Formula  Symmetry  Method  Remark  Result
Nb₃SiTe₆  Pnma  r2SCAN+rVV10  the magnetic order is undecided  highest magnetic moment on any atom 0.17 μB; magnetization 0.02 T; abs(P(EF)) 8 %; ferromagnetic stabilization energy relative to the lowest competing magnetic order 0.0 meV per magnetic atom
LiNb8O10  I41/amd  r2SCANh  -  highest magnetic moment on any atom 0.21 μB; magnetization 0.00 T
Ni₄Rh  I4/m  r²SCAN  -  highest magnetic moment on any atom 0.88 μB; magnetization 0.82 T; abs(P(EF)) 74 %; ferromagnetic stabilization energy relative to the lowest competing magnetic order 88 meV per magnetic atom
Ag₂ZrF₇  Cmcm  PBE0  -  highest magnetic moment on any atom 0.68 μB; magnetization 0.00 T; ferromagnetic stabilization energy relative to the lowest competing magnetic order -4 meV per magnetic atom